First-principles data

We ran HSE on Chevrel-phase Mo3Se4 and found that its calculated largest gap near EF is 1.454 eV and its calculated energy gap between occupied and unoccupied states is 0.124 eV. In experiments on it, the band gap is 0 eV (Chevrel phase, a metal, no gap).